Computed values

We ran HSE06+D3(BJ)//r²SCAN+rVV10 on Ru6 cluster on freestanding monolayer MoS₂ with one in 16 top S atoms missing (adsorption only, no surface reaction) (remark: the same calculation in r2SCAN+rVV10 missed its lab check; the program warned about an electronic state; the flat form isn't level) and found that its energy of the heaped or upright form less the flat-lying form is -1.07 eV.
We ran DFT (PBEsol) on a supported Sb_3 cluster on bare TiN(100) (adsorption only, no surface reaction) (remark: the same calculation in r2SCAN+rVV10 missed its lab check) and found that its energy of the heaped or upright form less the flat-lying form is 1.11 eV.
We ran DFT (PBEsol) on Ru_4 cluster on α-cristobalite SiO₂(101) with 4.9 single silanols per nm² (adsorption only, no surface reaction) (remark: the same calculation in r2SCAN+rVV10 missed its lab check; rests on an intact structure that is metastable against reacting with the surface; the flat form isn't level) and found that its energy of the heaped or upright form less the flat-lying form is -0.05 eV.
When monolayer WSe₂ with an adsorbed Pt_6 cluster (adsorption only, no surface reaction) is calculated with r²SCAN+rVV10 (remark: this method missed its lab check), the energy of the heaped or upright form less the flat-lying form is -1.34 eV.